DFT results

## monoclinic C$_{6}$H$_{2}$N$_{14}$O$_{4}$ [P2$_{1}$/c, #14]
r²SCAN+rVV10 results
conduction-band effective mass: 8.30 m_0

## orthorhombic Cs$_{2}$Te$_{2}$ [Pbam, #55]
r²SCAN+rVV10 results
elastic tensor component C$_{11}$: 25.1 GPa
elastic tensor component C$_{12}$: 8.1 GPa
elastic tensor component C$_{13}$: 9.8 GPa
elastic tensor component C$_{22}$: 28.3 GPa
elastic tensor component C$_{23}$: 12.0 GPa
elastic tensor component C$_{33}$: 29.4 GPa